[DFT-PBEsol] Rb3K2I5 (No. 71): hole mass (harmonic mean over directions) = 1.123 m_e